Within r2SCAN, an O atom (bonded to 1 In, 1 Ga and 1 Zn; 2.82 Å from the defect) at an O vacancy holding one H (charge -1; as H on metal; the missing O was bonded to 1 In, 1 Ga and 2 Zn; nearest metals Zn at 1.9 Å, Zn at 2.0 Å, Ga at 2.0 Å, In at 2.2 Å and Zn at 2.8 Å) in amorphous In-Ga-Zn oxide (In:Ga:Zn = 1:3:6) (remark: not checked against measurements; a learned potential made the glass; it may ionize in a larger cell; metals trap two of the electrons, and in HSE06 such forms are almost never as stable as charge +1; without the cell's charged background, about 0.2 eV higher per unit of positive charge; with the core hole its sign may differ) is found to have an initial-state O 1s core-level binding energy shift relative to the O average in the defect-free film of -0.16 eV and an initial-state O 1s core-level binding energy shift relative to the same atom in the defect-free structure of -0.01 eV.
Within r2SCAN, an O atom (bonded to 2 Ga and 1 Zn; to 3 Ga without the defect; 2.61 Å from the defect) at an O vacancy with one H 2.5 Å away (charge -1; as H on metal; the missing O was bonded to 2 Ga and 2 Zn; the metals nearest to the vacant site are Zn at 1.6 Å, Ga at 2.1 Å, Ga at 2.2 Å, Zn at 2.4 Å and Ga at 3.6 Å) in a-Ga-Zn-O (cation ratio Ga:Zn = 2:1) (remark: not checked against measurements; a learned potential made the glass; metals trap two of the electrons; without the cell's charged background, about 0.2 eV higher per unit of positive charge; with the core hole its sign may differ) is found to have an initial-state O 1s core-level binding energy shift relative to the O average in the defect-free film of -0.47 eV and an initial-state O 1s core-level binding energy shift relative to the same atom in the defect-free structure of 0.06 eV.
An O atom (bonded to 2 In, 1 Ga and 1 Zn; 2.82 Å from the defect) at an O vacancy holding one H (charge -1; as H on metal; the missing O was bonded to 1 In, 1 Ga and 1 Zn; nearest metals Zn at 1.7 Å, In at 1.9 Å, Ga at 2.3 Å, Ga at 2.6 Å and Ga at 3.1 Å) in amorphous InGaZnO4 was studied in r2SCAN (remark: not checked against measurements; a learned potential made the glass; it may ionize in a larger cell; metals trap two of the electrons, and in HSE06 such forms are almost never as stable as charge +1; without the cell's charged background, about 0.2 eV higher per unit of positive charge; with the core hole its sign may differ), where its initial-state O 1s core-level binding energy shift relative to the O average in the defect-free film equals -0.21 eV and its initial-state O 1s core-level binding energy shift relative to the same atom in the defect-free structure equals 0.10 eV.
An O atom (bonded to 3 In; 2.43 Å from the defect) at interstitial H (charge +1; as a hydroxyl; nearest metals Zn at 2.4 Å, In at 2.7 Å, In at 2.8 Å, In at 3.0 Å and In at 3.5 Å) in amorphous In-Zn oxide (In:Zn = 5:1) was studied in r2SCAN (remark: not checked against measurements; a learned potential made the glass; without the cell's charged background, about 0.2 eV higher per unit of positive charge; with the core hole its sign may differ), where its initial-state O 1s core-level binding energy shift relative to the O average in the defect-free film equals -0.22 eV and its initial-state O 1s core-level binding energy shift relative to the same atom in the defect-free structure equals 0.07 eV.